Computed values

With DFT (r2SCAN), we obtain for a neutral missing N atom (site 1 of 2) in Hf8Al4CN3 (space group P-3m1) (simulation box of 48 atoms) a density of states within about 0.4 eV of the Fermi level of 0.379 states/eV per atom.

Calculations on a neutral missing Sb atom in titanium iron cobalt antimonide (Ti2FeCoSb2) (space group I-42d) (simulation box of 24 atoms) with DFT (r2SCAN) (remark: doubtful) yield a density of states within about 0.4 eV of the Fermi level of 0.297 states/eV per atom, a spin polarisation near the Fermi level of -53.26 %, a net spin moment of the cell of 2.999 μB and a largest spin moment on one atom of 2.556 μB.

With LAK, we obtain for the Re-W-Cr compound ReWCr10 (space group P-1) a density of states within about 0.4 eV of the Fermi level of 0.694 states/eV per atom.

With optPBE-vdW, we obtain for YIr3 (space group C2/m) a density of states within about 0.4 eV of the Fermi level of 0.898 states/eV per atom.

Calculations on a neutral Sr interstitial in Sr5Pd2Ag (space group Fmmm) (32-atom cell) with MGGAC yield a density of states within about 0.4 eV of the Fermi level of 0.625 states/eV per atom.

Calculations on a neutral Nb vacancy (next to 6 N) in TaNb3C2N2 (space group P-6m2) (32-atom cell) with DFT (PBEsol) yield a density of states within about 0.4 eV of the Fermi level of 0.387 states/eV per atom.

Calculations on a neutral Ga-on-Sc antisite (next to 2 Au and 5 Ga) in Sc-Au-Ga compound Sc4AuGa3 (space group Pmm2) (simulation box of 32 atoms) with hybrid DFT (HSE06) yield a density of states within about 0.4 eV of the Fermi level of 0.521 states/eV per atom.

With DFT (r2SCAN), we obtain for a neutral missing W atom (site 2 of 2) in niobium tungsten silicide (NbW3Si8) (space group P4/mmm) (simulation box of 48 atoms) a density of states within about 0.4 eV of the Fermi level of 0.216 states/eV per atom.

With r2SCAN+SOC, we obtain for Cs2WClBr5 (space group I4mm) a density of states within about 0.4 eV of the Fermi level of 0.675 states/eV per atom.

With r2SCAN-L, we obtain for the W-Rh compound WRh3 (space group P6_3/mmc) a density of states within about 0.4 eV of the Fermi level of 0.724 states/eV per atom.

Calculations on TaPt3 (space group Pmmn) with DFT (r2SCAN) yield a density of states within about 0.4 eV of the Fermi level of 0.502 states/eV per atom.

With AM05, we obtain for Ti-site Hf in Sc-Ti-Ni compound ScTiNi (space group P-62m) (1 out of 9) a density of states within about 0.4 eV of the Fermi level of 0.904 states/eV per atom.